hydroxylated α-cristobalite SiO₂(101) (single silanols, 4.9 OH/nm²), surface O atom (bonded to H and Si, and to Hf of the adsorbate; level with the adsorbate-free surface's top heavy atom) beside the adsorbed product of the step O-Hf(NEtMe)3* → O-Hf(NEtMe)(NMeCHMe)* + HNEtMe (earlier: Hf(NEtMe)4 binds at O-H and loses NEtMe as HNEtMe), at a coverage of 0.61/nm² by r2SCAN+rVV10 (remark: the product may have lower forms) -> d(O–H) 0.97 Å, d(O–Si) 1.67 Å, d(O–Hf_ads) 2.26 Å
a-Al₂O₃ functionalized with OH at 7.2 groups/nm², surface O atom (bonded to 2 H and Al; 0.1 Å below the adsorbate-free surface's top heavy atom) beside intact adsorbed MoF6, at a coverage of 0.90/nm² by r2SCAN+rVV10 (remark: one small patch, and a learned potential made the glass; the surface is metastable, as it has a lower form; includes a rearrangement of the slab; at best metastable, as a reacted form is lower; a bond of the surface opens) -> d(O–H) 0.96 Å, d(O–Al) 1.97 Å
hydroxylated m-HfO₂(-111) with terminal and bridging OH coverages of 2.3 and 2.3 nm⁻², O atom (in F4HMoO; bonded to H and Mo, and to Hf of the surface) of the adsorbed product of the step O-MoF5* + H2O → O-MoF4(OH)* + HF (earlier: MoF6 binds at O-H and loses F as HF), at a coverage of 0.76/nm² by r2SCAN+rVV10 (remark: the product may have lower forms) -> d(O–H) 0.96 Å, d(O–Mo) 2.01 Å, oxygen–hafnium bond distance to the surface 2.26 Å, height z (z = 0 at the top heavy atom of the adsorbate-free surface) 0.4 Å